First-principles data

According to r2SCAN+rVV10, Nb2InC MAX phase has a width of the hyperbolic energy window of 0.00 eV, a chroma in the L*a*b* color space of 5, a lightness index L* of 74, a colour coordinate a* of 2, a CIELAB yellow-blue coordinate b* of -5 and a minimum plasma energy over polarizations of 3.14 eV.